Computed values

Calculations on rhombohedral lanthanum aluminate (-4.5% biaxial strain in the (0001) plane) with PBEsol+D3(BJ) yield an energy relative to the unstrained cell of 69.64 meV/atom and a mean in-plane stress, positive in tension of -25.81 GPa.

Calculations on Y3As2Bi [P-3m1] (+1.6% biaxial strain in the (0001) plane, other dimensions held) with DFT-PBEsol yield a density of states within about 0.2 eV of the Fermi level of 0.223 states/eV per atom, an energy relative to the unstrained cell of 6.477 meV/atom and a mean in-plane stress, positive in tension of 2.446 GPa.

Calculations on trigonal AlPSiS [#156] with r2SCAN+rVV10 yield a calculated smallest direct gap of 2.298 eV.

Calculations on orthorhombic ordered Al2S2Te0.5Se0.5 [#44] with GW (G0W0@r2SCAN) yield a calculated band gap of 4.25 eV.

Calculations on trigonal NiRbPF6 [#143] with optPBE-vdW yield a largest spin moment on one atom of 1.606 μB.

With DFT-r2SCAN, we obtain for ZnSiSb2 [Pna21] a density of 5.094 g/cm³, a mean distance to the nearest neighbour of 2.592 Å, a lattice constant a of 7.338 Å, a lattice constant b of 8.534 Å, a lattice constant c of 7.016 Å and a mean distance from the Sb site to its 2 nearest neighbours of 2.593 Å.

Calculations on orthorhombic Nb2TiSi6 [#21] with DFT-r2SCAN yield a volume of 14.4 Å³ per atom.

Calculations on monoclinic BiSbAlS4Br [#8] with v2-sregTM yield a calculated band gap of 1.73 eV.

Calculations on rhombohedral ordered In0.25Ga0.75P0.75Sb0.25 [#160] with DFT-PBEsol yield an energy of formation of -0.23 eV per atom.

Calculations on triclinic ordered AuSeI0.25Br0.75 [#1] with DD-PBE0 yield a calculated smallest direct gap of 1.204 eV.

Calculations on monoclinic Ca4Sr2TeSe5 [#12] with optB88-vdW yield a hole mass (harmonic mean over directions) of 0.432 m_e.

With mTASK, we obtain for triclinic ordered H2Mg0.5Cd0.5O2 [#1] a mean electron mass of 0.44 electron masses.